Simulation summary

B2GP-PLYP-D3(BJ)//ωB97X-D3(BJ) run on dissociative electron attachment to gas-phase SnOF₂ yielding SnOF⁻ + F (remark: not checked against measurements) finished: 0 K thermochemical threshold energy = 0.53 eV
r2SCAN+rVV10 run on freestanding Hf₀.₅Zr₀.₅O₂ membrane with (100) faces and 6 cation layers, derived from the monoclinic P21/c polymorph, Hf and Zr in alternate planes, with 2 × (O replaced by 2 F) on each face per 27 Å² cell (remark: not checked against measurements; the k-mesh can miss a band edge) finished: energy from the valence band maximum to the vacuum level (average of both surfaces) = 7.35 eV, mean of the top- and bottom-surface EAs = 3.22 eV, calculated band gap Eg (counting any surface states) = 4.1 eV
DFT-r2SCAN run on 2H-WSe2 [P63/mmc], O on Se's site next to a vacancy of W, 2H polytype, at the measured lattice, charge -2, atom: Se with 2 W at 2.47 to 2.52 Å, 2.5 Å from the defect (remark: the ground state's spin is unsure) finished: net Bader charge on Se in the ground state = -0.53 e, shift in the QTAIM atomic charge of Se from its value in the defect-free crystal = 0.02 e
RPBE//r2SCAN+rVV10 run on fluorinated beta-Ga₂O₃(010), 11.6 F/nm², ligand transfer F* + SiHCl(CH3)2 → H* + SiFCl(CH3)2, which hands H to a top Ga atom (originally bonded to 3 F and 2 O), 1.37 nm² cell (remark: r2SCAN+rVV10 missed its lab check on barriers; the surface is metastable, as it has a lower form) finished: ΔE‡ relative to the adsorbed state = 0.52 eV, energy of the transition state relative to the isolated reactants = 0.49 eV, ETS − E_products(ads) = 1.20 eV, highest overall barrier between any state and a later state, with the desorption step counted = 0.52 eV
rev-vdW-DF2 run on bare Ir(111), ordered monolayer of the thiol C18H38S (R-SH → RS* + ½ H2, R = octadecyl), 3.93 molecules per nm², 1 per cell (remark: not checked against measurements) finished: work function of the bare surface = 5.78 eV
DFT-PBEsol run on tungsten disilicide, surface step with line direction [11̄0] on the (110) plane, C11b structure, unreconstructed, one layer high, from the vicinal (2 2 -1) surface with terraces 15.6 Å wide, third lowest-energy edge termination in PBEsol at midway chemical potentials, whose least coordinated atom is W with 5 neighbours, with 1 fewer Si atom per period than the crystal and its terraces would have, for the W atom with 5 neighbours within 3.13 Å finished: outward displacement from the bulk position normal to the vicinal surface = -0.16 Å, average change from bulk in the lengths of bonds to neighboring atoms = -4.1 %, εd − EF (occupied states only) = -2.08 eV
LAK on r2SCAN geometries run on amorphous In-Ga-Zn-O (In:Ga:Zn = 5:1:6), O atom (bonded to 1 In and 3 Zn at 1.93 to 2.20 Å), defect-free, quenched sample 2 (remark: such values missed their lab check; a learned potential made the glass) finished: ¹⁷O C_Q = -2.21 MHz
DFT-r2SCAN run on alpha-Al2O3 [R-3c], Mg on Al's site next to a vacancy of O, in its lowest form at each charge (remark: not checked against measurements) finished: (0/+) donor level above the valence band = 3.06 eV, pressure coefficient of the energy separation from the VBM up to the (+1/0) level = -14 meV/GPa, pressure coefficient of the depth of the (+1/0) charge transition level below the conduction band edge = 63 meV/GPa
rev-vdW-DF2//r2SCAN+rVV10 run on a-Si₃N₄ surface bearing 4.3 NH₂ groups and 4.3 NH groups per nm², reaction [C2H3O2]* + MoO2Cl2 → Cl* + [C2H3O2]MoO2Cl at a full inhibitor layer of acetic acid (bound by AcOH + NH2* → C2H3O2* + NH3; 4.3 per nm²), 1.16 nm² cell (remark: not checked against measurements; its edge-sharing tetrahedra may be unusually reactive; one patch of a glass that a learned potential made; the slab has a lower form) finished: overall reaction energy, separated reactants to separated products = 0.38 eV
r2SCAN+rVV10//rev-vdW-DF2 run on splitting of surface-bound Rh(C₂H₄)₂(acac) into Rh(C₂H₄)₂* and acac* at Rh(111), acac: acetylacetonate (remark: the same calculation in rev-vdW-DF2 missed its lab check; it probably has a faster way to split; the slab's lower magnetic state isn't used) finished: forward activation barrier from the adsorbed reactant = 0.56 eV, ETS relative to the gas-phase reactant = -2.56 eV
DFT-r2SCAN run on (111)-oriented aluminum surface [Fm3̄m], 16.1 Å slab, relaxed in the 1×1 cell, cut between atomic planes 2.30 Å apart, for the outermost Al atom finished: outward displacement from the ideal bulk position = 0.02 Å, in-plane shift Δr∥ from the bulk lattice site = 0.00 Å, Bader charge = 0.02 e, nearest-neighbor Al-Al distance = 2.82 Å
r2SCAN on PBEsol geometries run on tantalum [Im3̄m], Ta-site P impurity at the screw dislocation (b = 1/2⟨111⟩), Burgers vector 1/2⟨111⟩, line along ⟨111⟩, one defect per 8.5 Å of line (remark: this method missed its lab check) finished: defect–dislocation interaction energy, with attraction counted as positive = 0.90 eV
transition-state theory on rev-vdW-DF2//r2SCAN+rVV10 (no better than guessing on published processes) run on bare Ru(0001) versus amorphous HfO2 with 6.7 OH per nm², initial uptake of tetrakis(dimethylamido)hafnium after the inhibitor diethyl sulfide (100 Pa; a full layer wherever it stays), precursor at 10 Pa (remark: this method missed its lab check on sticking probabilities; first steps on ideal surfaces, not a film's selectivity; one patch of a glass that a learned potential made; this approach missed its lab check on selectivity; uptake on Ru(0001) is rough) finished: log10 of the ratio of the uptake rate on Ru(0001) to that on HfO₂ at 150 °C = -15.6, log10 of the ratio of the uptake rate on Ru(0001) to that on HfO₂ at 250 °C = -14.7, log10 of the ratio of the uptake rate on Ru(0001) to that on HfO₂ at 350 °C = -13.8
rev-vdW-DF2 run on AlCl on Co(0001) (remark: this method missed its lab check on binding energies) finished: adsorption Gibbs free energy ΔG_ads(T, p) at T = 200 °C and p = 10 Pa, harmonic approximation = -1.52 eV, adsorption Gibbs free energy ΔG_ads(T, p) at T = 300 °C and p = 10 Pa, harmonic approximation = -1.29 eV, adsorption Gibbs free energy ΔG_ads(T, p) at T = 400 °C and p = 10 Pa, harmonic approximation = -1.07 eV
optB88-vdW//rev-vdW-DF2 run on reaction SiC* → C* + Si* on Al-terminated θ-CuAl2(001) (remark: not checked against measurements) finished: ΔE of reaction with adsorbates at infinite separation = -0.38 eV
DD-RSH-CAM run on silicon, oxygen at a substitutional site (O_Si) (remark: a less sure level) finished: (-/0) acceptor level above the valence band = 0.80 eV, (-/0) acceptor level below the conduction band = 0.29 eV [experiment: Si (Fd-3m): defect level above the valence band = 0.41 eV (for O, acceptor, one of two levels), defect level below the conduction band = 0.16 eV (for O, acceptor (-/0), off-centre substitutional site)]
rev-vdW-DF2 run on Cl–H bond scission of HCl* to Cl* + H* over the N/Ti termination of TiN(100) (remark: this method missed its lab check; no saddle, as the path falls straight to the products; a reactant or product has no intact minimum) finished: Ea,app along the proposed path (gas-phase reactant as reference) = -0.28 eV
r2SCAN+rVV10 run on amorphous HfO₂ surface bearing 6.7 OH groups per nm², reaction O-[C6H11]* + Hf(NMe2)4 → O-Hf(NMe2)3* + [C6H11]NMe2 (Hf(NMe2)4 = tetrakis(dimethylamido)hafnium) at a full inhibitor layer of 3-hexyne (bound by hexyne + H* → C6H11*; 2.5 per nm²), 1.19 nm² cell (remark: not checked against measurements; an unconfirmed saddle; one patch of a glass that a learned potential made) finished: apparent barrier (transition state vs. separated reactants) = 0.63 eV, ΔE‡ (from the adsorbed state) = 1.40 eV
LAK on r2SCAN geometries run on amorphous InGaZnO4 of low density (5.53 g/cm³), O atom (bonded to 1 In and 2 Ga; 3.30 Å from the defect) at interstitial H (charge +1; as a hydroxyl; nearest metals Zn at 2.4 Å, Zn at 2.4 Å, Zn at 2.4 Å, Ga at 2.4 Å and In at 2.7 Å) (remark: such values missed their lab check; a learned potential made the glass) finished: ¹⁷O C_Q = 4.85 MHz
r2SCAN with HSE06 band edges + a polaron self-interaction correction run on rutile GeO2 [P42/mnm], interstitial Ru, in the growth that favours it most, with chemical potentials relative to the elements of 0 eV for Ru (remark: a lower state may be missing; not checked against measurements) finished: ΔEf(q = +1) with the Fermi energy at the VBM = 4.03 eV
CCSD(T)//PBE0-D3(BJ) run on gas-phase reaction LiF → Li + F (remark: not checked against measurements) finished: ΔH_diss(298 K) of the bond = 568.4 kJ mol⁻¹
r2SCAN on HSE06 geometries run on rutile titanium dioxide [P4₂/mnm], titanium vacancy (V_Ti), charge -1, spin 1/2, about C1 symmetry, nucleus: O with 3 Ti at 1.95 to 1.97 Å, 3.45 Å from the atom with the most spin (remark: this charge is never the stable one; the state is in doubt; in a test radical the isotropic part was over 25% off the all-electron value) finished: ¹⁷O A_iso = -7.30 MHz, anisotropic part b of the ¹⁷O hyperfine interaction (A∥ = a_iso + 2b) = -3.97 MHz
rev-vdW-DF2 run on Cp overlayer on the (110) face of tungsten, 1.78 nm² cell (remark: not checked against measurements) finished: mean energy of formation per adsorbate from CH₄(g) and H₂(g) at 3.9 per nm² = 4.06 eV
RPBE//PBE0-D3(BJ) run on the gas-phase reaction BH2Br → BBr + H2 (remark: the same calculation in ωB97M-V missed its lab check on main-group barriers) finished: ΔH‡_298 (single step) = 346.7 kJ mol⁻¹